First-principles data

We ran HSE06 on ZnGaAlSiN4 in Pc and found that its magnetic moment is 0.00 μB per atom.

We ran r²SCAN on Ti6NiPd in Pm-3 and found that its volume is 15.5 Å³ per atom.

When ZnInO(PO4) in Pnnm is calculated with r²SCAN+rVV10, the formation energy is -2.06 eV per atom.

We ran r²SCAN on a neutral vacancy on the oxygen sublattice (V_O) in BaSrPdTiO6 in F-43m and found that its change of the net moment by a vacancy is 0.00 μB.